{"compound": "monoclinic zirconium oxide", "space_group": "P2_1/c", "system": "defect pair of germanium incorporated on the zirconium sublattice and the oxygen self-interstitial, charge 0, at a 4-fold site of O, C1 symmetry, atom: the defect's O, with 1 O, 1 Ge and 2 Zr as neighbours", "method": "r2SCAN meta-GGA", "remark": "the structure may be metastable in r2SCAN", "on-site force constant (stiffest axis, with all other atoms held) [eV/Å²]": 30.4, "on-site force constant (middle axis, with all other atoms held) [eV/Å²]": 17.8, "on-site force constant (softest axis, with all other atoms held) [eV/Å²]": 3.53}
{"compound": "polar orthorhombic Hf0.5Zr0.5O2 whose cation sites are 6.25% Gd and 3.12% Ti, with 1.56% of the O sites vacant to compensate", "system": "stress-free, one quasi-random Zr15Hf14Gd2TiO63 cell, single domain, axis 1 the long one and 3 along the polarization as counted from fluorite", "method": "r2SCAN meta-GGA", "remark": "not checked against measurements; functionals disagree widely", "piezoelectric constant d33,f of a clamped film (along c) [pm/V]": -3.42}
{"compound": "α-cristobalite SiO2(101) with 4.9 single silanols per nm²", "system": "C atom (in a molecule with no bond to the surface; bonded to 2 H and 2 C; one of 2 alike) of intact adsorbed BuSH, coverage 0.61 per nm²", "method": "r2SCAN ΔSCF on r2SCAN+rVV10 geometries", "remark": "not checked against measurements", "core-level C 1s binding-energy shift (relative to C bonded to 2 H and 2 C in gaseous BuSH, the lower in binding energy of 2 such) [eV]": -0.43, "initial-state part of the C 1s shift (relative to C bonded to 2 H and 2 C in gaseous BuSH, the lower in binding energy of 2 such) [eV]": 0.17, "final-state (screening) part of the C 1s shift (relative to C bonded to 2 H and 2 C in gaseous BuSH, the lower in binding energy of 2 such) [eV]": -0.60}
{"compound": "amorphous In-Zn oxide (In:Zn = 1:5)", "system": "O atom (bonded to 4 Zn at 1.95 to 2.07 Å), defect-free, quenched sample 5", "method": "LAK on r2SCAN geometries", "remark": "such values missed their lab check; a learned potential made the glass", "quadrupole coupling C_Q of ¹⁷O [MHz]": 0.86}
{"compound": "bulk SiGe (F-43m) in which Mg substitutes for 6.25% of the Ge (N_Mg = 1.5×10²¹ cm⁻³)", "system": "ordered alloy, periodic array of neutral dopants, at the undoped r2SCAN lattice, no spin-orbit coupling", "method": "TASK on r2SCAN geometries", "remark": "not checked against measurements", "dopant scattering potential for holes (rms matrix element times cell volume, between states 0.80 Å⁻¹ apart and 0.36 eV from the band edge) [eV Å³]": 230}
{"compound": "Cl elimination from adsorbed Si2Cl6 to adsorbed SiCl2SiCl3 on Si-terminated CoSi2(111) carrying 3.4 Cp/nm²", "system": "1.49 nm² cell", "method": "r2SCAN+rVV10//rev-vdW-DF2", "remark": "the same calculation in rev-vdW-DF2 missed its lab check on clean surfaces' barriers; the surface itself rearranges; the search may have missed a lower arrangement of the layer; the barrier may be too low, as DFT didn't follow the whole path", "activation barrier from the adsorbed reactant [eV]": 1.42, "energy of the transition state relative to the gas-phase reactant [eV]": 0.80}
{"compound": "aminated monoclinic HfO2(001) slab with 3.8 NH2 and 3.8 OH per nm², both in bridge sites", "system": "C atom (bonded to H and 2 C) of intact adsorbed hexafluoroacetylacetone (enol), coverage 0.95 per nm²", "method": "r2SCAN ΔSCF on r2SCAN+rVV10 geometries", "remark": "its lab check passed, but had no case like this; the surface is metastable, as it has a lower form; at best metastable, as a reacted form is lower; a bond of the surface opens", "core-level C 1s binding energy (from the vacuum level of the adsorbate-free surface, calibrated to one measured line) [eV]": 289.01}
{"compound": "reaction Si2H6* → 2 SiH3* on Co/Si-terminated CoSi(100) precovered with 0.6 iPr-dad per nm²", "system": "1.56 nm² cell, iPr-dad: 1,4-diisopropyl-1,4-diazabutadiene", "method": "harmonic transition-state theory on r2SCAN+rVV10//rev-vdW-DF2", "remark": "the same calculation in rev-vdW-DF2 missed its lab check on clean surfaces' barriers; the energy of spin polarization is rev-vdW-DF2's; the slab's lower magnetic state isn't used", "log10 of the backward rate constant in s⁻¹ (300 °C, per site at unit coverages)": -0.4}
{"compound": "GaSb (gallium(III) antimonide)", "space_group": "F-43m", "system": "in tension along [111], other stresses relaxed", "method": "r2SCAN meta-GGA", "stiffness of the softest long-wavelength acoustic wave (at 10% tensile strain) [GPa]": 17.3, "stiffness of the softest long-wavelength acoustic wave (at 12.5% tensile strain) [GPa]": 15.4}
{"compound": "MoCp(CO)2(NO) adsorbed on Mo(321) precovered with 10.8 O per nm²", "system": "1.67 nm² cell", "method": "optB88-vdW//rev-vdW-DF2", "remark": "the same calculation in rev-vdW-DF2 missed its lab check on clean surfaces", "adsorption energy (negative if bound) [eV]": -3.00}
{"compound": "orthorhombic Hf0.5Zr0.5O2(100) on amorphous SiO2", "system": "O vacancy with added F (charge 0; spin moment 1 μB; 0.7 Å into the orthorhombic Hf0.5Zr0.5O2 from the interface; nearest its centre are F at 0.0 Å, Hf at 2.1 Å and Zr at 2.1 Å) in a stack", "method": "PBEsol on HSE06 geometries", "remark": "atoms' shifts narrowly missed their lab check; one small model of the interface; the alloy is an ordered stand-in", "initial-state O 1s binding-energy shift caused by the defect (one atom 3.2 Å from the defect's centre) [eV]": 0.18}
{"compound": "Si(100)-(2×1), with one OH and one H on each dimer, and every OH on the same side of the row", "system": "reaction O-H* + O-SiH2(NEt2)* → (O)2SiH2* + HNEt2 (later ligand exchange; following O-H* + SiH2(NEt2)2 → O-SiH2(NEt2)* + HNEt2; the grafted Si is bonded to one O of the surface), 1.18 nm² cell", "method": "rev-vdW-DF2//r2SCAN+rVV10", "remark": "not checked against measurements; may be largely strain", "reaction energy (to the separated products) [eV]": 0.25, "reaction energy (to the adsorbed products, before desorption) [eV]": -0.11, "desorption energy of the gaseous product [eV]": 0.36}
{"compound": "gaseous TePh2", "system": "name: diphenyltellurium", "method": "ωB97X-D3(BJ)", "Te-C distance (center to ligand) [Å]": 2.097, "C-Te-C angle [degrees]": 95}
{"compound": "a-In-Zn-O (cation ratio In:Zn = 1:3)", "system": "O atom (neighbours Zn at 1.89 Å (which has 3 O), Zn at 2.07 Å (4 O), In at 2.17 Å (6 O), In at 2.26 Å (5 O); 2.56 Å from the defect) at an O vacancy (charge +2; the missing O was bonded to 1 In and 3 Zn; nearest metals Zn at 2.2 Å, Zn at 2.2 Å, In at 2.6 Å, Zn at 2.6 Å and Zn at 3.5 Å)", "method": "r2SCAN ΔSCF", "remark": "not checked against measurements; a learned potential made the glass; without the cell's charged background, about 0.2 eV higher per unit of positive charge", "core-level O 1s binding-energy shift (relative to its element's mean in the defect-free film) [eV]": 0.51}
{"compound": "bare MgO(100)", "system": "ordered monolayer of the amine C12H27N (R-NH2 → RNH2*, R = dodecyl), 3.25 molecules per nm², 2 per cell", "method": "BEEF-vdW on rev-vdW-DF2 geometries", "remark": "not checked against measurements", "reaction energy per molecule (from the uncoated surface and the gas, negative if favourable) [eV]": -1.20}
{"compound": "CH2C(C)CH adsorbed on Al/Ru-terminated RuAl(110)", "method": "rev-vdW-DF2", "shortest bond from adsorbate C to surface Ru [Å]": 1.86, "shortest bond from adsorbate C to surface Al [Å]": 2.18, "longest C-C bond length within the adsorbate [Å]": 1.49, "longest C-H bond length within the adsorbate [Å]": 1.11}
{"compound": "Zr-doped wurtzite ZnO with Zr on 2.08% of cation sites and charge-compensating vacancies on 2.08% of cation sites", "system": "stress-free, one quasi-random Zn46ZrO48 cell", "method": "r2SCAN+rVV10", "remark": "not checked against measurements", "lattice constant a [Å]": 3.245, "lattice constant c [Å]": 5.134}
{"compound": "amorphous phase of In-Ga-Zn-O with 3:2:1 cation stoichiometry", "system": "O atom (bonded to 1 In, 1 Ga and 1 Zn; 3.57 Å from the defect) at interstitial H (charge +1; as a hydroxyl; nearest metals In at 2.5 Å, Zn at 2.5 Å, Zn at 2.8 Å, In at 2.9 Å and In at 3.0 Å)", "method": "HSE06 on r2SCAN geometries", "remark": "such values missed their lab check; a learned potential made the glass", "quadrupole coupling C_Q of ¹⁷O [MHz]": 5.93}
{"compound": "splitting of surface-bound SiBr3I into surface-bound SiBr3 and one iodine adatom on the silicon/titanium-terminated (131) face of C54 TiSi2 (a-axis shortest, c-axis longest)", "method": "r2SCAN+rVV10//rev-vdW-DF2", "remark": "not checked against measurements; an adsorbate has partly split", "reaction energy (each species adsorbed separately) [eV]": -1.46}
{"compound": "chlorinated alpha-Al2O3 (0001) with 5.1 terminal Cl per nm² plus 5.1 bridging OH per nm²", "system": "adsorbed product of the step O-H* + SiH2(NEt2)2 → O-SiH2(NEt2)* + HNEt2, coverage 0.73 per nm²", "method": "r2SCAN on r2SCAN+rVV10 geometries", "remark": "the product may have lower forms", "shift of the vacuum level by the adsorbate (relative to the adsorbate-free surface) [eV]": -0.64}
{"compound": "reactant complex of the gas-phase abstraction Ru(Me-amd)2(CO)2 + OH → Ru(CH3NC(CH3)NCH2)(Me-amd)(CO)2 + H2O", "system": "doublet; Me-amd: N,N'-dimethylacetamidinate", "method": "ωB97M-V//ωB97X-D3(BJ)", "remark": "not checked against measurements", "enthalpy at 298 K relative to the separated reactants [kJ/mol]": -31.2}
{"compound": "the gas-phase protolysis Ta(NH2)F4 + NH3 → Ta(NH2)2F3 + HF", "method": "PBE0-D3(BJ)//ωB97X-D3(BJ)", "remark": "the same calculation in ωB97M-V missed its lab check on transition metals' reaction enthalpies", "reaction enthalpy at 298 K [kJ/mol]": 72.3}
{"compound": "bixbyite In2O3", "space_group": "Ia-3", "system": "N on O's site, net spin 2 μB at charge +3 and 1 μB at charge +2", "method": "HSE06 hybrid DFT", "mass-weighted displacement ΔQ between the charge states (+3/+2) [amu^½ Å]": 3.71, "largest displacement of an atom between the charge states (+3/+2) [Å]": 0.25}
{"compound": "Ti5Si3 (pentatitanium trisilicide)", "space_group": "P6_3/mcm", "system": "interstitial nitrogen atom, under 1 bar each of NH3 and H2, if no compound forms", "method": "RPBE on rescaled r2SCAN geometries", "remark": "not checked against measurements; beyond the dilute limit, so only a formal value", "log10 of the solubility in N atoms per host atom (100 °C)": 35.9, "log10 of the solubility in N atoms per host atom (400 °C)": 20.1, "log10 of the solubility in N atoms per host atom (800 °C)": 13.0}
{"compound": "the gas-phase abstraction B(CH3)3 + NH2 → B(CH2)(CH3)2 + NH3", "method": "ωB97X-D3(BJ)", "activation entropy at 298 K and 1 bar (from separated reactants, doublet path) [J/(mol K)]": -129.2, "zero-point contribution to the activation enthalpy (from separated reactants, doublet path) [kJ/mol]": -0.6}
{"compound": "3C-gallium(III) phosphide", "system": "defect pair of cadmium incorporated on the gallium sublattice and cadmium incorporated on the gallium sublattice, charge -1, spin 1/2, about C2v symmetry, nucleus: Ga with 4 P at 2.30 to 2.37 Å, 2.3 Å from the atom with the most spin, mean of 2 alike", "method": "r2SCAN on HSE06 geometries", "net spin on the atom (in its Voronoi cell) [electrons]": -0.001}
{"compound": "MoP", "space_group": "P-6m2", "system": "free-standing 3.02 nm thick (0001) film, 19 atomic layers, both faces Mo-terminated, with 5.5 O atoms/nm² adsorbed in an ordered layer on the top face, 300 K, current along [1-100]", "method": "PBEsol + non-self-consistent spin-orbit coupling on rescaled r2SCAN geometries", "remark": "not checked against measurements", "ballistic conductance per width (Fermi level shifted by -0.2 eV) [G₀/nm]": 22.0, "ballistic conductance per width (Fermi level shifted by -0.1 eV) [G₀/nm]": 22.4, "ballistic conductance per width (Fermi level shifted by +0.1 eV) [G₀/nm]": 21.0, "ballistic conductance per width (Fermi level shifted by +0.2 eV) [G₀/nm]": 20.5}
{"compound": "near-interface V_O–N defect in the m-HfO2(001)/a-SiO2 stack", "system": "0.8 Å into the monoclinic HfO2 from interface 2", "method": "HSE06 hybrid DFT", "remark": "one site in one model", "net spin moment (charge state +3) [μB]": 2, "length of the N atom's shortest bond, to O (charge state +3) [Å]": 1.229, "intrinsic atomic orbital (IAO) charge of the N atom (charge state +3) [e]": -0.08, "largest Hirshfeld spin of one atom, on N (charge state +3) [μB]": 1.13}
{"compound": "initially bare Si0.5Ge0.5(100), with buckled dimers (p(2×2)), after adsorbing 13.1 H per nm²", "system": "removal of one surface atom as SiH3(g), 1.23 nm² cell", "method": "RPBE//r2SCAN+rVV10", "remark": "not checked against measurements; a rebuilt layer, which a real surface needn't reach; an upper bound; one random arrangement of the alloy", "removal energy (at the easiest site found, with any ligands taken from the surface) [eV]": 2.38}
{"compound": "reaction Rh(EtCp)(chd)* + O* → Rh(cyclo[C(CHCH3)CHCHCHCH])(chd)* + OH* on Rh(100)", "system": "chd: 1,3-cyclohexadiene", "method": "optB88-vdW//rev-vdW-DF2", "remark": "the same calculation in rev-vdW-DF2 missed its lab check", "activation barrier from the separately adsorbed reactants [eV]": 0.86}
{"compound": "a-Ga-Zn-O (cation ratio Ga:Zn = 5:1)", "system": "Ga atom (bonded to 5 O; to 4 O without the defect; 3.48 Å from the defect) at an O vacancy (charge +2; the missing O was bonded to 3 Ga; nearest metals Ga at 1.8 Å, Ga at 1.9 Å, Ga at 2.6 Å, Ga at 3.2 Å and Ga at 3.3 Å)", "method": "r2SCAN meta-GGA", "remark": "such values missed their lab check; a learned potential made the glass; includes a lasting rearrangement of the glass", "quadrupole coupling C_Q of ⁷¹Ga [MHz]": -15.4, "field-gradient asymmetry η": 0.07}
{"compound": "the reaction Cu(dmap)* → Cu(CH3N(CH3)CH2C(CH3)O)* + H* on Al/Cu-terminated η2-CuAl(001) (axes b < c < a)", "system": "dmap: 1-dimethylamino-2-propoxide", "method": "RPBE//rev-vdW-DF2", "remark": "the barrier may be too low, as DFT didn't follow the whole path", "activation barrier from the adsorbed reactant [eV]": 1.55}